Calculated properties

HSE run on rhombohedral LaAlO3 (R-3c), Si_Al-V_La pair, in its lowest form at each charge (remark: rough, as the host's stress is far from linear; its two charges lie on unlike sites or axes; not checked against measurements) finished: ∂(ε(-1/-2) − E_VBM)/∂P = -3 meV/GPa, pressure coefficient of the depth of the (-1/-2) charge transition level below the conduction band edge = -6 meV/GPa